Calculated properties

CuAl (space group C2/m), randomly placed F atoms on Cu sites, 6.0 per 100 lattice sites, or 12% of the Cu sites | DFT (PBEsol) (remark: many defects may have changed form on relaxing) | root mean square deviation (RMSD) of atomic positions from the lattice sites: 0.41 Å | largest principal strain against the perfect crystal at equal volume, in any cell, uncertain by up to 2 points: 0.8 %
Ru (space group #194), randomly distributed Rh_Ru substitutional defects, 6.2 defects per 100 lattice sites | DFT (PBEsol) | root mean square deviation (RMSD) of atomic positions from the lattice sites: 0.01 Å | largest principal strain against the perfect crystal at equal volume, in any cell, uncertain by up to 2 points: 0.1 %
CoSi (space group #198), randomly distributed B_Si substitutional defects, 3.1 per 100 lattice sites, i.e. 6% of the Si sublattice, ferromagnetic initialization | DFT (PBEsol) | root mean square deviation (RMSD) of atomic positions from the lattice sites: 0.05 Å | largest principal strain against the perfect crystal at equal volume, in any cell, uncertain by up to 2 points: 0.3 %
IrAl (space group #221), randomly distributed Mg_Al substitutional defects, c = 11.8/100 per lattice site, or 24% relative to Al sites only | DFT (PBEsol) | root mean square deviation (RMSD) of atomic positions from the lattice sites: 0.04 Å | largest principal strain against the perfect crystal at equal volume, in any cell, uncertain by up to 2 points: 0.2 %
Al3Sc (space group Pm-3m), randomly placed Nb atoms on Sc sites, 5.8 per 100 lattice sites, or 23% of the Sc sites | DFT (PBEsol) | root mean square deviation (RMSD) of atomic positions from the lattice sites: 0.02 Å | largest principal strain against the perfect crystal at equal volume, in any cell, uncertain by up to 2 points: 0.1 %
Ni5Al3 (space group Cmmm), randomly placed Al vacancies, 6.2 per 100 lattice sites, or 17% of the Al sites, begun with parallel moments | DFT (PBEsol) | root mean square deviation (RMSD) of atomic positions from the lattice sites: 0.17 Å | largest principal strain against the perfect crystal at equal volume, in any cell, uncertain by up to 2 points: 1.3 %
RuAl (space group #221), chemical (antisite) disorder, chemical long-range order 0.51 (1 ordered, 0 random), spin-polarized from a ferromagnetic start | DFT (PBEsol) (remark: relaxed without spin) | root mean square deviation (RMSD) of atomic positions from the lattice sites: 0.21 Å | largest principal strain against the perfect crystal at equal volume, in any cell, uncertain by up to 2 points: 1.4 %
Ir (space group #225), randomly distributed Ru_Ir substitutional defects, 5.8 defects per 100 lattice sites | DFT (PBEsol) | root mean square deviation (RMSD) of atomic positions from the lattice sites: 0.01 Å | largest principal strain against the perfect crystal at equal volume, in any cell, uncertain by up to 2 points: 0.1 %
CuAl$_2$ (space group #140), randomly distributed Si_Al substitutional defects, c = 6.2/100 per lattice site, or 9% relative to Al sites only | DFT (PBEsol) | root mean square deviation (RMSD) of atomic positions from the lattice sites: 0.05 Å | largest principal strain against the perfect crystal at equal volume, in any cell, uncertain by up to 2 points: 1.0 %
Ta (space group #229), randomly distributed Nb_Ta substitutional defects, 12.0 defects per 100 lattice sites | DFT (PBEsol) | root mean square deviation (RMSD) of atomic positions from the lattice sites: 0.02 Å | largest principal strain against the perfect crystal at equal volume, in any cell, uncertain by up to 2 points: 0.4 %
Mo$_3$Si (space group #223), randomly distributed N interstitials, 6.2 defects per 100 lattice sites | DFT (PBEsol) | root mean square deviation (RMSD) of atomic positions from the lattice sites: 0.16 Å | largest principal strain against the perfect crystal at equal volume, in any cell, uncertain by up to 2 points: 1.4 % | average number of silicon atoms coordinating an interstitial: 1 | average number of molybdenum atoms coordinating an interstitial: 4.1
VSi$_2$ (space group #180), randomly distributed Si vacancies, 5.8 per 100 lattice sites, i.e. 9% of the Si sublattice, ferromagnetic initialization | DFT (PBEsol) | root mean square deviation (RMSD) of atomic positions from the lattice sites: 0.08 Å | largest principal strain against the perfect crystal at equal volume, in any cell, uncertain by up to 2 points: 0.4 %